Calculated properties

pristine W(110), W atom (in Cl3W; bonded to 3 Cl, and to 4 W of the surface) of the adsorbed product of the step WCl4* → WCl3* + Cl* (earlier: WCl5 dissociates at its bond to Cl), adsorption density 0.88 nm⁻² | RPBE ΔSCF on r2SCAN+rVV10 geometries (remark: not checked against measurements; the product may have lower forms; less sure for a transition metal in a compound) | core-level W 4f7/2 binding-energy shift (relative to W bonded to 6 F in gaseous WF6, after adding the adsorbate-free surface's work function) -9.18 eV
pristine CoSi2(111) terminated by a complete Si–Co–Si triple layer, W atom (bonded to O and 4 Cl, and to Si and Co of the surface) of intact adsorbed WOCl4, adsorption density 0.91 nm⁻² | RPBE ΔSCF on r2SCAN+rVV10 geometries (remark: not checked against measurements; partly dissociated, with a bond stretched by over 18%; at best metastable, as a reacted form is lower; less sure for a transition metal in a compound) | core-level W 4f7/2 binding-energy shift (relative to W bonded to O and 4 Cl in gaseous WOCl4, after adding the adsorbate-free surface's work function) -5.03 eV
Mo(110) with half a monolayer of O adsorbed at three-fold hollows in a (2×1) pattern, W atom (in Cl4W; bonded to 4 Cl, and to 2 O of the surface) of reacted WCl5 (split into Cl4W (on Mo and O) and Cl (on Mo)), adsorption density 0.89 nm⁻² | r2SCAN ΔSCF on r2SCAN+rVV10 geometries (remark: not checked against measurements; other products may be lower; about the mean of a spin-split line; may include a change of magnetic state; less sure for a transition metal in a compound) | core-level W 4f7/2 binding-energy shift (relative to W bonded to 6 F in gaseous WF6, after adding the adsorbate-free surface's work function) -8.04 eV | final-state (screening) part of the W 4f7/2 shift (relative to W bonded to 6 F in gaseous WF6, after adding the adsorbate-free surface's work function) -4.58 eV
clean α-Al2O3(0001) surface, W atom (bonded to O and 4 Cl, and to O of the surface) of intact adsorbed WOCl4, adsorption density 0.73 nm⁻² | r2SCAN ΔSCF on r2SCAN+rVV10 geometries (remark: not checked against measurements; partly dissociated, with a bond stretched by over 18%; at best metastable, as a reacted form is lower; a bond of the surface opens; less sure, as electrons probably drifted into a level that the hole pulls down; less sure for a transition metal in a compound) | core-level W 4f7/2 binding-energy shift (relative to W bonded to O and 4 Cl in gaseous WOCl4) -1.71 eV | final-state (screening) part of the W 4f7/2 shift (relative to W bonded to O and 4 Cl in gaseous WOCl4) -1.78 eV